Ti2As (Pnma), (001) surface, 8.1 Å film by PET-MAD-S 1.6 (machine-learned potential) -> surface energy per unit area 1.95 J/m2
RbLiBr2 (Immm), (100) surface, 8.5 Å film by HSE06 hybrid DFT -> surface energy per unit area 0.20 J/m2
SnZn2Au8 (C2/m, monoclinic), (001) surface plane, 12.8 Å thick film by optB88-vdW (remark: doubtful: it includes the strain energy of another functional's geometry) -> surface energy per unit area 1.04 J/m2
Cu2MnMgS4 (I-42m, tetragonal), (100) surface plane, 8.0 Å thick film by PET-OMat-S (machine-learned potential) -> surface energy per unit area 0.80 J/m2
Zn3Zr2 (Fdd2, orthorhombic), (100) surface plane, 9.3 Å thick film by r2SCAN meta-GGA -> surface energy per unit area 1.84 J/m2
Ti4PtZn (P4/mmm), (101) surface, 8.9 Å film by r2SCAN meta-GGA -> surface energy per unit area 2.20 J/m2
Pd8As2P (C2/m, monoclinic), (100) surface plane, 20.2 Å thick film by HSE06 hybrid DFT (remark: doubtful: it includes the strain energy of another functional's geometry) -> surface energy per unit area 1.16 J/m2
In5Ni6Mg (C2/m, monoclinic), (100) surface plane, 19.6 Å thick film by r2SCAN+rVV10 (remark: doubtful: it includes the strain energy of another functional's geometry) -> surface energy per unit area 1.35 J/m2
ZnSr2PAs (P2_1/m, monoclinic), (100) surface plane, 7.0 Å thick film by PET-MAD-S 1.6 (machine-learned potential) -> surface energy per unit area 0.41 J/m2
VTe4 (P4/mcc), (100) surface, 6.4 Å film by PET-MAD-S 1.6 (machine-learned potential) -> surface energy per unit area 0.04 J/m2
GdKS2 (R-3m, rhombohedral), (11-20) surface plane, 6.1 Å thick film by r2SCAN meta-GGA (remark: doubtful: it includes the strain energy of another functional's geometry) -> surface energy per unit area 0.84 J/m2
PtZr3N (Cmcm, orthorhombic), (110) surface plane, 9.6 Å thick film by DFT (PBEsol) -> surface energy per unit area 2.18 J/m2
AlPdSrBa (R3m, rhombohedral), (11-20) surface plane, 8.8 Å thick film by HSE03 (remark: doubtful: it includes the strain energy of another functional's geometry) -> surface energy per unit area 0.53 J/m2
In3FeSc3Ge2 (P-62m, hexagonal), (10-10) surface plane, 6.1 Å thick film by r2SCAN+SOC (remark: doubtful: it includes the strain energy of another functional's geometry) -> surface energy per unit area 0.93 J/m2
NbSiC2 (Pmn21), (100) surface, 6.3 Å film by r2SCAN+D3(BJ)-ATM -> surface energy per unit area 2.17 J/m2
Co4MoNb (P-3m1, trigonal), (10-10) surface plane, 4.0 Å thick film by DFT (PBEsol) -> surface energy per unit area 3.01 J/m2